Simulation summary

Within ωB97M-V/SMD//B3LYP-D4 with no outer waters, [La(H₃SiO₄)(OH)(H₂O)₆]⁺(aq) (square antiprismatic, singlet, ligand bound by 1 O, protonated at O ×3; ligand, in any protonation state: silicate) is found to have a Wiberg bond order between lanthanum and the coordinating oxygen of the ligand of 0.50, a La–hydroxido Wiberg BO of 0.41, a smallest La–O(water) Wiberg bond index (WBI) of 0.19 and a highest WBI among the La–H2O bonds of 0.25.